Computed values

Task: estimate the HSE06 result for ordered Hg0.75Zn0.25Te [Amm2].
Answer: calculated minimum vertical band gap 0.368 eV

Q: What does HSE06+BSE give for ordered Ba0.5Ca0.5Al2O4 [Pm] (biaxially strained by -1.5% in the (100) plane)?
A: The binding energy of the lowest zero-momentum exciton is 0.826 eV, the EX (lowest bright state) is 5.427 eV, the spectral reflectance at 589 nm is 9.475 % and the index of refraction n for 589 nm light is 1.889.

Task: estimate the MACE-MPA-0 (machine-learned potential) result for MnRhZn6 intermetallic [Fm-3m].
Answer: polycrystalline longitudinal sound velocity 4.613 km/s, transverse elastic wave velocity in the polycrystal 2.380 km/s and Debye temperature derived from elastic moduli 329.1 K

Q: What does rMS-RPBEl give for LiO8 (lithium oxide) [Cm]?
A: The DOS near EF (about ±0.2 eV) is 0.280 states/eV per atom.

Task: estimate the PET-MAD-S 1.6 (machine-learned potential) result for Rh2SrSiGe [Cm].
Answer: cell volume per atom 18.7 Å³/atom

Q: What does r2SCAN give for BaSrGa2 [P2/m] (P-1 order with 56% unlike pairs) (remark: doubtful: the cells may differ in a second way, such as a distortion that only some of them made, so their differences needn't come from the stated change)?
A: The DOS near EF (about ±0.4 eV) is 0.636 states/eV per atom and the energy relative to the Cmcm ordering is -1.221 meV/atom.

Q: What does PBEsol give for PtMn intermetallic [P4/mmm] (uniaxial strain ε = +0.75% along [100])?
A: The calculated density is 14.88 g cm⁻³, the mean nearest-neighbour (NN) spacing is 2.679 Å, the minimum first-shell coordination distance d_min of Pt is 2.679 Å, the longest center-to-vertex distance in the Pt coordination polyhedron is 2.762 Å and the average transverse strain is -0.176 %.

Task: estimate the r2SCAN result for SrSn2Se3 (strontium tin selenide) [Immm] (uniaxial strain ε = +1.2% along [010]).
Answer: cell volume per atom 29.0 Å³/atom

Q: What does PBEsol give for YTiBr6 (yttrium titanium bromide) [Fm-3m]?
A: The enthalpy of formation is -1.55 eV atom⁻¹.

Task: estimate the r²SCAN+rVV10 result for Pd2PtTe3Se3 [R3].
Answer: DOS near EF (about ±0.2 eV) 0.406 states/eV per atom

Task: estimate the HSE06+D3(BJ) result for C4H4TlI3N2 [P-1] (uniaxial strain ε = +1.5% along [010]).
Answer: cell volume per atom 20.2 Å³/atom

Q: What does PBEsol give for CoPt2Ni5 intermetallic [I4/mmm] (uniaxial strain ε = +1.5% along [001])?
A: The magnetic moment per atom is 0.69 μB/atom.

Q: What does PBEsol+DMFT give for Pd4HgO8 [R-3m] (on the lattice of Pd4ZnO8)?
A: The highest long-lived on-site d-electron moment in the paramagnetic (PM) phase is 0.561 μB, the maximum short-time (τ = 0) d-shell moment is 1.228 μB and the quasiparticle mass enhancement is 1.300.

Q: What does MACE-MPA-0 (machine-learned potential) give for OsInO4 (osmium indium oxide) [P2_1/c] (remark: without LO-TO splitting)?
A: The maximum zone-center phonon frequency (no LO-TO splitting) is 628 1/cm.

Q: What does r²SCAN+D3(BJ) give for C6H16CoN10O8 [P-1] (+3.6% biaxial strain in the (001) plane)?
A: The magnetic moment per atom is 0.07 μB/atom.

Task: estimate the PBEsol result for MoCo5Pt6 [Immm] (at 4 GPa).
Answer: magnetic moment per atom 0.74 μB/atom

Q: What does MACE-MPA-0 (machine-learned potential) give for RuCo3CuAl3 intermetallic [P4mm]?
A: The incompressibility is 180 GPa.

Task: estimate the MS1 result for Sc5FeAg4 intermetallic [P4/mmm].
Answer: DOS near EF (about ±0.2 eV) 0.660 states/eV per atom

Q: What does rVV10 give for CH3Br [P2_1/c]?
A: The calculated density is 2.367 g cm⁻³, the mean nearest-neighbour (NN) spacing is 1.270 Å, the lattice constant a is 4.095 Å, the b-axis lattice constant is 9.065 Å, the unit-cell edge length c is 7.490 Å and the lattice angle β of the conventional cell is 106.7 degrees.

Task: estimate the PBEsol result for TiMoCo3Al3 intermetallic [P-4m2].
Answer: enthalpy of formation -0.29 eV atom⁻¹

Q: What does PET-OMat-S (machine-learned potential) give for Ta5Nb4 intermetallic [I4/mmm]?
A: The cell volume per atom is 18.3 Å³/atom.

Q: What does r2SCAN give for CoNi3 intermetallic [I4/mmm]?
A: The incompressibility is 221 GPa.

Task: estimate the PBEsol result for Hf5Ti3Mo6 [Pm].
Answer: DOS near EF (about ±0.4 eV) 1.323 states/eV per atom

Q: What does MACE-MPA-0 (machine-learned potential) give for ordered CsCaP0.5As0.5 [P4mm] (remark: without LO-TO splitting)?
A: The maximum zone-center phonon frequency (no LO-TO splitting) is 220 1/cm.

Q: What does r2SCAN give for Al4CO4 [Cmc2_1] (biaxially strained by +2% in the (001) plane) (remark: doubtful: two programs disagree under PBEsol)?
A: The elastic strain energy is 7.624 meV/atom.

Q: What does r2SCAN give for Ga2CuPS2 [I-4m2] (uniaxial strain ε = +4.5% along [001])?
A: The CBM effective mass is 0.17 mₑ.

Task: estimate the SevenNet-0 (machine-learned potential) result for Ir5Ru7 intermetallic [P3m1].
Answer: enthalpy of formation 0.01 eV atom⁻¹

Task: estimate the HSE06 result for ordered AlP0.875As0.125 [Fmm2].
Answer: calculated band gap 2.18 eV

Task: estimate the PBEsol+D3(BJ) result for C4H12Si [Pnma] (P = 8 GPa).
Answer: calculated band gap 6.40 eV

Task: estimate the MACE-MPA-0 (machine-learned potential) result for Mg2Pb3Se2Te3 [Immm] (remark: without LO-TO splitting).
Answer: maximum zone-center phonon frequency (no LO-TO splitting) 218 1/cm

Task: estimate the r2SCAN result for Cs2AgRhF6 (cesium silver rhodium fluoride) [Fm-3m].
Answer: cell volume per atom 17.3 Å³/atom

Task: estimate the evGW@r²SCAN result for Ge2S3H2 [R-3] (biaxially strained by -1.5% in the (0001) plane).
Answer: calculated band gap 5.11 eV